With r2SCAN+rVV10, we obtain for a Ga atom (bonded to 3 C, and to O of the surface) of intact adsorbed GaEt3 on clean m-ZrO2(-111) (0.75 nm⁻² coverage) a shortest Ga–C bond length of 1.99 Å, a largest bond length d(Ga–C) of 2.06 Å, a gallium–oxygen bond distance to the surface of 1.95 Å and a z − z(top heavy atom of the adsorbate-free surface) of 1.8 Å.